Ca2MgTeSe2 (space group Immm)
functional: DFT-r2SCAN
ρ_calc: 4.13 g/cc
formation energy ΔEcp relative to the most competing phases: 69 meV/atom
crystal binding energy relative to isolated atoms: 4.04 eV atom⁻¹